Crystal	Case	Theory	Remark	Result
a-In2O3	O atom (bonded to 3 In; 3.15 Å from the defect) at interstitial H (charge +1; as a hydroxyl; nearest metals In at 2.4 Å, In at 2.4 Å, In at 2.8 Å, In at 2.9 Å and In at 3.3 Å)	HSE06 on r²SCAN geometries	such values missed their lab check; a learned potential made the glass	oxygen-17 quadrupolar coupling C_Q 5.81 MHz
amorphous oxide of Ga and Zn in the atomic ratio 5:1	O atom (bonded to 3 Ga and 1 Zn; to 2 Ga and 1 Zn without the defect; 2.50 Å from the defect) at interstitial H (charge -1; as H on metal; nearest metals Ga at 1.7 Å, Ga at 2.0 Å, Ga at 2.5 Å, Zn at 2.9 Å and Ga at 3.1 Å)	r²SCAN	such values missed their lab check; a learned potential made the glass; usually not the lowest form at this charge	oxygen-17 quadrupolar coupling C_Q 3.64 MHz; ηQ 0.84
InGaZnO4 in a low-density amorphous state at 4.75 g/cm³	O atom (bonded to 2 In and 1 Zn; 3.59 Å from the defect) at interstitial H (charge -1; as a hydroxyl; nearest metals In at 2.5 Å, Zn at 2.5 Å, In at 2.8 Å, Ga at 2.9 Å and In at 3.0 Å)	LAK on r²SCAN geometries	such values missed their lab check; a learned potential made the glass; metals trap two of the electrons, and in HSE06 such forms are almost never as stable as charge +1	oxygen-17 quadrupolar coupling C_Q 5.13 MHz
amorphous oxide of In and Zn in the atomic ratio 1:3	O atom (bonded to 1 In and 2 Zn; 1.75 Å from the defect) at interstitial H (charge +1; as a hydroxyl; nearest metals Zn at 2.5 Å, In at 2.6 Å, Zn at 2.6 Å, Zn at 2.6 Å and Zn at 2.6 Å)	HSE06 on r²SCAN geometries	such values missed their lab check; a learned potential made the glass	oxygen-17 quadrupolar coupling C_Q 3.08 MHz
amorphous oxide of In and Ga in the atomic ratio 1:5	O atom (bonded to 3 Ga; 2.41 Å from the defect) at an O vacancy holding one H (charge +1; as H on metal; the missing O was bonded to 3 Ga; nearest metals Ga at 1.8 Å, Ga at 2.2 Å, Ga at 2.3 Å, Ga at 2.8 Å and Ga at 3.4 Å)	LAK on r²SCAN geometries	such values missed their lab check; a learned potential made the glass	oxygen-17 quadrupolar coupling C_Q 5.35 MHz
amorphous In-Ga-Zn-O (In:Ga:Zn = 1:2:1)	O atom (bonded to 2 In and 2 Zn; 3.03 Å from the defect) at an O vacancy holding one H (charge -1; as H on metal; the missing O was bonded to 3 In and 1 Ga; nearest metals Ga at 2.3 Å, In at 2.3 Å, In at 2.4 Å, In at 2.5 Å and Zn at 3.1 Å)	HSE06 on r²SCAN geometries	such values missed their lab check; a learned potential made the glass; it may ionize in a larger cell; metals trap two of the electrons, and in HSE06 such forms are almost never as stable as charge +1; includes a lasting rearrangement of the glass	oxygen-17 quadrupolar coupling C_Q 2.31 MHz
amorphous In-Ga-Zn-O (In:Ga:Zn = 3:1:2)	O atom (bonded to 3 In and 1 Zn at 2.05 to 2.28 Å), defect-free, quenched sample 6	r²SCAN	such values missed their lab check; a learned potential made the glass	oxygen-17 quadrupolar coupling C_Q 2.13 MHz; ηQ 0.08
amorphous In-Ga-Zn-O (In:Ga:Zn = 10:1:1)	O atom (bonded to 3 In; to 4 In without the defect; 2.26 Å from the defect) at an O vacancy (charge +2; the missing O was bonded to 3 In and 1 Zn; nearest metals Zn at 2.1 Å, In at 2.2 Å, In at 2.3 Å, In at 2.3 Å and Ga at 3.4 Å)	LAK on r²SCAN geometries	such values missed their lab check; a learned potential made the glass	oxygen-17 quadrupolar coupling C_Q 3.49 MHz
amorphous In-Ga-Zn-O (In:Ga:Zn = 1:1:2)	O atom (bonded to 1 In, 1 Ga and 1 Zn; to 2 In and 1 Zn without the defect; 3.98 Å from the defect) at an O vacancy (charge 0; the missing O was bonded to 2 In and 1 Ga; nearest metals In at 2.0 Å, In at 2.4 Å, Ga at 2.6 Å, Zn at 3.1 Å and In at 3.8 Å)	r²SCAN	such values missed their lab check; a learned potential made the glass	oxygen-17 quadrupolar coupling C_Q 4.49 MHz; ηQ 0.75
amorphous In-Ga oxide (In:Ga = 1:2)	O atom (bonded to 1 In and 2 Ga; 2.75 Å from the defect) at an O vacancy holding one H (charge -1; as H on metal; the missing O was bonded to 4 Ga; nearest metals Ga at 1.7 Å, Ga at 2.0 Å, Ga at 2.2 Å, Ga at 2.2 Å and Ga at 3.3 Å)	HSE06 on r²SCAN geometries	such values missed their lab check; a learned potential made the glass; it may ionize in a larger cell; metals trap two of the electrons, and in HSE06 such forms are almost never as stable as charge +1	oxygen-17 quadrupolar coupling C_Q 5.18 MHz
amorphous oxide of In and Zn in the atomic ratio 1:1	O atom (bonded to 3 In and 1 Zn; 2.73 Å from the defect) at an O vacancy (charge 0; the missing O was bonded to 3 In; nearest metals In at 1.8 Å, In at 1.9 Å, In at 2.7 Å, Zn at 3.0 Å and Zn at 3.3 Å)	HSE06 on r²SCAN geometries	such values missed their lab check; a learned potential made the glass; the sign means little, as η is near 1	oxygen-17 quadrupolar coupling C_Q -2.12 MHz
amorphous In-Ga-Zn oxide (In:Ga:Zn = 4:2:3)	O atom (bonded to 2 In and 2 Zn; 3.31 Å from the defect) at interstitial H (charge +1; as a hydroxyl; nearest metals Zn at 2.3 Å, Zn at 2.4 Å, Zn at 2.8 Å, In at 2.9 Å and Zn at 2.9 Å)	HSE06 on r²SCAN geometries	such values missed their lab check; a learned potential made the glass	oxygen-17 quadrupolar coupling C_Q 2.45 MHz